DFT results

Task: estimate the r2SCAN+rVV10 result for the lanthanum tin antimonide La7Sn2Sb5 (I4/mmm).
Answer: mass density 6.18 g/cc, E_compound − E_competing phases 82 meV per atom, cohesive energy Ec 4.88 eV atom⁻¹ and density of states at the Fermi level 0.54 per eV per atom

Task: estimate the GGA-PBEsol result for the Mg-Ti-Pd compound Mg2TiPd3 (P-3m1).
Answer: mass density 7.43 g/cc and density of states at the Fermi level 0.73 per eV per atom

Task: estimate the r2SCAN+D4 result for ClF2NO2 (P1).
Answer: mass density 2.02 g/cc and E_compound − E_competing phases 31 meV per atom

Task: estimate the r2SCAN+D4 result for Bi3CdO5I (P21).
Answer: mass density 7.80 g/cc

Q: What does r2SCAN meta-GGA give for Al4CrH5O10 (Cm)?
A: The mass density is 3.36 g/cc, the E_compound − E_competing phases is 22 meV per atom and the cohesive energy Ec is 5.26 eV atom⁻¹.

Q: What does r2SCAN+rVV10 give for CaTaN2 (P63/mmc)?
A: The mass density is 8.70 g/cc, the E_compound − E_competing phases is 58 meV per atom, the cohesive energy Ec is 6.49 eV atom⁻¹ and the density of states at the Fermi level is 0.28 per eV per atom.

Task: estimate the r2SCAN meta-GGA result for CsRbSeO3 (P-3m1).
Answer: mass density 4.21 g/cc, E_compound − E_competing phases -7 meV per atom and cohesive energy Ec 3.68 eV atom⁻¹

In experiments on SiO2 (C2/c), the density is 2270 kg/m³ (α tridymite) and the cohesive energy is 6.3685 eV per atom (coesite, 0 K).
Q: What does r2SCAN meta-GGA give for coesite (SiO2) (C2/c)?
A: The mass density is 2.90 g/cc, the E_compound − E_competing phases is 14 meV per atom and the cohesive energy Ec is 6.46 eV atom⁻¹.

Task: estimate the GGA-PBEsol result for the Ra-Ac compound RaAc3 (Pm-3m).
Answer: mass density 8.34 g/cc and density of states at the Fermi level 1.92 per eV per atom

Q: What does r2SCAN meta-GGA give for LiMg2IO6 (R3)?
A: The mass density is 4.31 g/cc, the E_compound − E_competing phases is -43 meV per atom and the cohesive energy Ec is 4.11 eV atom⁻¹.

Q: What does r2SCAN+rVV10 give for CCl2Hf2In2 (R-3m)?
A: The mass density is 7.29 g/cc, the E_compound − E_competing phases is 78 meV per atom, the cohesive energy Ec is 5.30 eV atom⁻¹ and the density of states at the Fermi level is 0.33 per eV per atom.

Q: What does r2SCAN meta-GGA give for MgCd (P4/mmm)?
A: The mass density is 5.40 g/cc, the cohesive energy Ec is 1.48 eV atom⁻¹ and the density of states at the Fermi level is 0.31 per eV per atom.

Q: What does r2SCAN+rVV10 give for the Ca-Sc-Zn compound CaSc3Zn8 (Pmmm)?
A: The mass density is 5.48 g/cc, the E_compound − E_competing phases is 26 meV per atom, the cohesive energy Ec is 2.72 eV atom⁻¹ and the density of states at the Fermi level is 0.50 per eV per atom.

As measured, Li2Si (C2/m) has a density of 1.364 g/cm³.
Q: What does r2SCAN meta-GGA give for the lithium silicide Li2Si (R-3m)?
A: The mass density is 1.39 g/cc, the E_compound − E_competing phases is 37 meV per atom, the cohesive energy Ec is 2.84 eV atom⁻¹ and the density of states at the Fermi level is 0.17 per eV per atom.

Task: estimate the r2SCAN meta-GGA result for the samarium lutetium oxide SmLuO3 (P63cm).
Answer: mass density 8.24 g/cc

In experiments on LiBH4 (orthorhombic, Pnma), the density is 0.66 g/cm³.
Task: estimate the r2SCAN meta-GGA result for hexagonal lithium tetrahydroborate.
Answer: mass density 0.66 g/cc, E_compound − E_competing phases 35 meV per atom and cohesive energy Ec 3.19 eV atom⁻¹